DFT results

According to r²SCAN, ZnMo2O5 in Cc has an E_f of -1.89 eV per atom.
At the r²SCAN level, orthorhombic ZrGe7 in Pmma, orthorhombic shows an E_f of -0.04 eV per atom.
At the r²SCAN level, SrMg3In in Immm (no spin) shows an E_f of -0.22 eV per atom.
According to r²SCAN, orthorhombic Mn7C in Pmm2, orthorhombic has an E_f of -0.01 eV per atom.
At the r²SCAN level, PdHfO4 in Pca21 shows an E_f of -2.08 eV per atom.
At the r²SCAN level, orthorhombic CuGe3 in Cmce, orthorhombic shows an E_f of 0.32 eV per atom.
According to r²SCAN, orthorhombic Mo2CoSn in Pmmm, orthorhombic has an E_f of 0.23 eV per atom.
At the r2SCAN+U level, monoclinic NiZr2O5 in P21/c, monoclinic shows an E_f of -3.12 eV per atom.
According to r2SCAN+U, monoclinic Ni3MoO6 in C2/m, monoclinic has an E_f of -1.46 eV per atom.
According to r2SCAN+U, rhombohedral Fe3MoO6 in R-3, rhombohedral has an E_f of -1.75 eV per atom.
According to r2SCAN+rVV10, monoclinic NbPdS3 in Pm, monoclinic (no spin) has an E_f of -0.90 eV per atom.
According to r2SCAN+rVV10, monoclinic Sn2NbTe6 in P2, monoclinic (no spin) has an E_f of -0.30 eV per atom.
According to r2SCANh, hexagonal Be2SiC2 in P63mc, hexagonal has an E_f of -0.18 eV per atom.
At the r2SCAN+rVV10 level, tetragonal Pt3CTe in I4/mmm, tetragonal shows an E_f of 0.41 eV per atom.
At the r²SCAN level, tetragonal BaMg2Te3 in P-4m2, tetragonal shows an E_f of -1.34 eV per atom.
According to r2SCAN+rVV10, GeMo2O7 in C2/c has an E_f of -2.01 eV per atom.